Q: What does HSE06 ΔSCF on r2SCAN geometries give for a defect pair of a fluorine atom occupying an oxygen lattice site and a magnesium atom occupying a zinc lattice site in IGZO (InGaZnO4) (space group P2/m) (Ga and Zn ordered in rows, charge +1, on the O site with 1 Zn at 1.98 Å and 3 In at 2.15 to 2.17 Å, atom: F with 1 Mg at 2.03 Å and 3 In at 2.34 to 2.36 Å, part of the defect) (remark: such values missed their lab check, which had only other elements)?
A: The F 1s BE shift referenced to the fluorine-on-oxygen defect with charge +1 is 0.21 eV.

Q: What does HSE06 ΔSCF on r2SCAN+rVV10 geometries give for an F atom (bonded to Si of the surface) of reacted XeF2 (split into Xe (with no bond to the surface), F (on Si) and F (on Ge)) on Si0.5Ge0.5(100)-(2×1) slab whose dimer atoms each carry one H (coverage 0.82 per nm²) (remark: not checked against measurements; one random arrangement of the alloy; other products may be lower)?
A: The chemical shift ΔEb of the fluorine 1s binding energy relative to fluorine bonded to xenon in XeF2 vapour is -0.85 eV.

Task: estimate the r2SCAN ΔSCF result for a defect pair of a germanium atom occupying a silicon lattice site and fluorine in an interstitial position in low quartz (silica) (charge -1, atom: F with 1 Ge at 1.84 Å, part of the defect) (remark: such values missed their lab check, which had only other elements).
Answer: F 1s BE shift referenced to the fluorine-on-oxygen defect with charge +1 -7.49 eV, initial-state term of ΔEB(F 1s) (reference: F on the O site, defect charge +1) -6.95 eV and final-state contribution to the F 1s core-level shift relative to F on the O site in charge state +1 -0.54 eV

Task: estimate the RPBE ΔSCF on r2SCAN+rVV10 geometries result for an F atom (in F3Ge; bonded to Ge) of reacted GeF4 (split into F3Ge (on Cu) and F (on Cu)) on bare Cu(111) (coverage 1.14 per nm²) (remark: not checked against measurements; other products may be lower).
Answer: F 1s XPS chemical shift referenced to F bonded to Ge in the free GeF4 molecule after addition of the adsorbate-free surface's work function -4.77 eV